Calculated properties

formula; space group; case; theory; remark; result
InGaB2As4; P1; (010) surface, 5.5 Å film; GGA-PBEsol; -; surface energy 0.7 J/m2
SrPb2SnTe4; P4/mmm; neutral H interstitial, 32-atom cell; DFT-LDA; -; "theoretical max. energy gap near E_F 0.230 eV; theoretical energy gap between occupied and unoccupied states 0.000 eV"
CdLiPSe4; I-4; neutral antisite Cd on the Li sublattice, periodic cell with 35 atoms; TM; -; "theoretical max. energy gap near E_F 1.812 eV; theoretical energy gap between occupied and unoccupied states 0.000 eV"
Sc6TeO12; R-3; (11-20) surface, 9.2 Å film; r2SCAN+D3(BJ)-ATM; -; ionisation energy 5.5 eV
Co2Ta; Cmcm; -; GGA-PBEsol; -; magnetic moment 0.0 μB per atom
Al8Cu4RhCo3; Imm2; -; TM; doubtful: it includes the strain energy of another functional's geometry; E_form -0.5 eV atom⁻¹
ordered Hg0.5Zn0.5Te (110); I-42d; film 13.4 angstroms in thickness; DFT-LDA; -; CBM depth below vacuum 4.3 eV
SrHOBr (010); C2/m; film 10.6 angstroms in thickness; r²SCAN; -; CBM depth below vacuum 1.3 eV